First-principles data

According to r²SCAN-D4//ωB97X-D3(BJ), gaseous WClBr4⁻ (triplet, anion of: tetrabromochlorotungsten) (remark: the singlet is spin-contaminated, so the true gap is probably about twice this) has a triplet-to-singlet electronic energy change of 0.33 eV. At the r²SCAN with a full core hole level, an O atom (neighbours Ga at 1.91 Å (which has 4 O), Zn at 1.98 Å (4 O), Zn at 2.11 Å (4 O), In at 2.45 Å (6 O), Zn at 2.45 Å (4 O)) in amorphous mixed oxide of indium, gallium and zinc in the atomic proportions 1:1:2 (defect-free, quenched sample 3, rearranged to a lower-energy structure, broadened by 1 eV, energy axis aligned to the experimental ZnO peak) (remark: not checked against measurements; a learned potential made the glass) shows a σ_peak (O K-edge absorption, 1st of 2 peaks) of 1.06 Mb and an O K-edge absorption cross section at the 2nd of 2 peaks of 1.03 Mb. According to r²SCAN+rVV10, a Si DB backed by three Si atoms near the Si(001)/Al2O3 interface (0.9 Å into the Si from interface 1, the upper (001) face of Si against Al2O3, total charge 0, reaction: Si• + H2 → Si-H + H) (remark: one path at one site in one model; the bonds that change differ from those named; the released atom ends up bonded, not free; the same calculation in HSE06 missed its lab check) has an Ea,fwd of 0.95 eV, a reverse activation energy of 1.53 eV and an energy of reaction (final minus initial state) of -0.59 eV. At the PBE0-D4//rev-vdW-DF2 level, gaseous ZnCl2 in the saturated vapor over solid ZnCl2 (layered structure, space group P42/nmc, 2 formula units per primitive cell) (remark: the same calculation in rev-vdW-DF2 missed its lab check on differences between like compounds; melting and decomposition are ignored) shows a mol. frac. at temp. where VP is 1 Torr of 0.99.